First-principles data

With RPBE on r2SCAN+rVV10 geometries, we obtain for a zero-bias MIM junction of FE Hf0.5Zr0.5O2(001) (Pca2_1) with Mo(110) on both sides (8 cation planes thick, ordered alloy, bcc Mo strained to fit the film, abrupt single-domain model, polarization counted from cubic fluorite, with Y in place of all the outermost cations and 1/2 O removed for each outermost cation at its top interface, at the bottom electrode) (remark: the same calculation in r2SCAN+rVV10 missed its lab check; includes any change in the interface's bonding) a change in the electron barrier on polarization switching (pointing away from the electrode minus toward it) of 0.07 eV.
Calculations on a shorted capacitor of polar (Pca21) Hf0.5Zr0.5O2 (001) between W(110) electrodes (8 cation planes thick, ordered alloy, bcc W strained to fit the film, abrupt single-domain model, polarization counted from cubic fluorite, with 1/2 O added and 1/2 H added for each outermost cation at its top interface, at the bottom electrode) with PBEsol with a finer k-mesh on r2SCAN+rVV10 geometries (remark: the same calculation in r2SCAN+rVV10 missed its lab check; includes any change in the interface's bonding) yield a change in the electron barrier on polarization switching (pointing away from the electrode minus toward it) of -0.45 eV.
Calculations on a short-circuited Pt(111)/wurtzite Al0.67Sc0.33N(0001)/Pt(111) capacitor (8 cation planes thick, ordered alloy with zigzag chains of the rarer cation, fcc Pt strained to fit the film, abrupt single-domain model, with Ga in place of all the outermost cations at its top interface, at the bottom electrode) with PBEsol with a finer k-mesh on r2SCAN+rVV10 geometries (remark: the same calculation in r2SCAN+rVV10 missed its lab check; includes any change in the interface's bonding) yield a change in the electron barrier on polarization switching (pointing away from the electrode minus toward it) of -0.40 eV.
Calculations on a short-circuited Mo(110)/wurtzite Al0.67Sc0.33N(0001)/Mo(110) capacitor (8 cation planes thick, ordered alloy with zigzag chains of the rarer cation, at +1% biaxial strain, bcc Mo strained to fit the film, abrupt single-domain model) with RPBE on r2SCAN+rVV10 geometries (remark: the same calculation in r2SCAN+rVV10 missed its lab check; includes any change in the interface's bonding) yield a change in the electron barrier on polarization switching (pointing away from the electrode minus toward it) of -0.30 eV.
With RPBE on r2SCAN+rVV10 geometries, we obtain for a shorted thin-film capacitor of wurtzite-structured AlN(0001) with Ti-terminated TiN(111) as top and bottom electrodes (8 cation planes thick, rock-salt TiN strained to fit the film, abrupt single-domain model, with 1/3 N removed for each outermost cation at its top interface, at the top electrode) (remark: the same calculation in r2SCAN+rVV10 missed its lab check; sensitive to spin; includes any change in the interface's bonding) a change in the electron barrier on polarization switching (pointing away from the electrode minus toward it) of -0.65 eV.
With PBEsol on r2SCAN+rVV10 geometries, we obtain for a shorted capacitor of polar (Pca21) Hf0.5Zr0.5O2 (001) between V(110) electrodes (8 cation planes thick, ordered alloy, bcc V strained to fit the film, abrupt single-domain model, polarization counted from cubic fluorite) (remark: the same calculation in r2SCAN+rVV10 missed its lab check; includes any change in the interface's bonding) a change in the electron barrier on polarization switching (pointing away from the electrode minus toward it) of 0.36 eV.
With TASK on r2SCAN+rVV10 geometries, we obtain for a ferroelectric Pca2_1 Hf0.5Zr0.5O2(001) film sandwiched between Ta-terminated TaN(111) electrodes under short-circuit conditions (8 cation planes thick, ordered alloy, rock-salt TaN strained to fit the film, abrupt single-domain model, polarization counted from cubic fluorite, with 1/2 H added for each outermost cation at its top interface, at the top electrode) (remark: the same calculation in r2SCAN+rVV10 missed its lab check; an electrode reconstructed; includes any change in the interface's bonding) a change in the electron barrier on polarization switching (pointing away from the electrode minus toward it) of 0.06 eV.
Calculations on a ferroelectric Pca2_1 Hf0.5Zr0.5O2(001) film sandwiched between Ti-terminated TiN(111) electrodes under short-circuit conditions (8 cation planes thick, ordered alloy, rock-salt TiN strained to fit the film, abrupt single-domain model, polarization counted from cubic fluorite, with Pt in place of the metal of the electrode's first plane at its top interface, at the bottom electrode) with TASK on r2SCAN+rVV10 geometries (remark: the same calculation in r2SCAN+rVV10 missed its lab check; an electrode reconstructed; includes any change in the interface's bonding) yield a change in the electron barrier on polarization switching (pointing away from the electrode minus toward it) of 0.66 eV.
With RPBE on r2SCAN+rVV10 geometries, we obtain for a short-circuited TiB2(0001)/Ga0.67Sc0.33N(0001)/TiB2(0001) capacitor with a wurtzite film and B-terminated electrodes (8 cation layers, chemically ordered alloy with zigzag chains of the minority cation, AlB2-structured TiB2 strained to fit the film, single ferroelectric domain) (remark: the same calculation in r2SCAN+rVV10 missed its lab check; the electrode is strained by up to 5.3%; an electrode reconstructed; an interface reacted; includes any change in the interface's bonding) a change in the electron barrier on polarization switching (pointing away from the electrode minus toward it) of -0.88 eV.
Calculations on a shorted capacitor of polar (Pca21) Hf0.5Zr0.5O2 (001) between Ta-ended TaC(111) electrodes (8 cation planes thick, ordered alloy, rock-salt TaC strained to fit the film, abrupt single-domain model, polarization counted from cubic fluorite) with r2SCAN+rVV10 (remark: this method missed its lab check; includes any change in the interface's bonding) yield a change in the electron barrier on polarization switching (pointing away from the electrode minus toward it) of -0.76 eV and an effective screening length of -0.054 Å.
With PBEsol with a finer k-mesh on r2SCAN+rVV10 geometries, we obtain for a polar orthorhombic Hf0.5Zr0.5O2(111) thin film (space group Pca2_1) with rhodium (111) top and bottom electrodes shorted together (6 cation planes thick, ordered alloy, fcc Rh strained to fit the film, abrupt single-domain model, polarization counted from cubic fluorite, with 1/2 O added for each outermost cation at its top interface, at the top electrode) (remark: the same calculation in r2SCAN+rVV10 missed its lab check; includes any change in the interface's bonding) a change in the electron barrier on polarization switching (pointing away from the electrode minus toward it) of -0.18 eV.
With r2SCAN+rVV10, we obtain for a ferroelectric Pca2_1 ZrO2(001) film sandwiched between Ti-terminated TiN(111) electrodes under short-circuit conditions (8 cation planes thick, rock-salt TiN strained to fit the film, abrupt single-domain model, polarization counted from cubic fluorite, with 1/2 O removed and 1/2 F added for each outermost cation at its top interface, at the top electrode) (remark: this method missed its lab check; a band edge is near the Fermi level in r2SCAN+rVV10, so carriers may spill into the film; electrons in the film probably pin an interface's barrier; includes any change in the interface's bonding) a change in the electron barrier on polarization switching (pointing away from the electrode minus toward it) of 0.08 eV.
Calculations on a short-circuited MoN(0001)/Al0.86Sc0.14N(0001)/MoN(0001) capacitor with a wurtzite film and N-terminated electrodes (single-domain ordered alloy film of 8 cation planes, less abundant cation in zigzag chains, atomically sharp contacts to NiAs-type MoN strained to the film) with TASK on r2SCAN+rVV10 geometries (remark: the same calculation in r2SCAN+rVV10 missed its lab check; an electrode reconstructed; sensitive to spin; includes any change in the interface's bonding) yield a change in the electron barrier on polarization switching (pointing away from the electrode minus toward it) of -0.83 eV.
Calculations on a zero-bias MIM junction of FE ZrO2(111) (Pca2_1) with Ru(0001) on both sides (6 cation planes thick, hcp Ru strained to fit the film, abrupt single-domain model, polarization counted from cubic fluorite, with 1/2 F added for each outermost cation at its top interface, at the top electrode) with TASK on r2SCAN+rVV10 geometries (remark: the same calculation in r2SCAN+rVV10 missed its lab check; rough, as the potential in the film isn't linear; includes any change in the interface's bonding) yield a change in the electron barrier on polarization switching (pointing away from the electrode minus toward it) of -0.36 eV.
With r2SCAN+rVV10, we obtain for a (001)-oriented ferroelectric PbZr0.5Ti0.5O3 film (P4mm) sandwiched between short-circuited cobalt-terminated CoAl(001) electrodes (17 cation planes thick, ending in PbO, ordered alloy, CsCl-type CoAl strained to fit the film, abrupt single-domain model) (remark: this method missed its lab check; sensitive to spin; includes any change in the interface's bonding) a change in the electron barrier on polarization switching (pointing away from the electrode minus toward it) of 0.71 eV and an effective screening length of 0.040 Å.
Calculations on a Pca2_1 Hf0.5Zr0.5O2(001) ferroelectric capacitor with RuAl(110) top and bottom electrodes in short circuit (8 cation planes thick, ordered alloy, CsCl-type RuAl strained to fit the film, abrupt single-domain model, polarization counted from cubic fluorite, with 1/2 N added for each outermost cation at its top interface, at the top electrode) with spin-polarized r2SCAN+rVV10 on geometries relaxed without spin (remark: the same calculation in r2SCAN+rVV10 missed its lab check; includes any change in the interface's bonding) yield a change in the electron barrier on polarization switching (pointing away from the electrode minus toward it) of 0.37 eV.